Computed values

r2SCAN run on cubic TiFeCoGe in F-43m, cubic, neutral Va_Co center finished: ΔM_tot per vacancy = 1.83 Bohr magnetons
HSE06 run on monoclinic CsAg3Te2 in C2/m, monoclinic finished: theoretical direct band gap = 1.09 eV, theoretical electronic band gap Eg with SOC included = 0.94 eV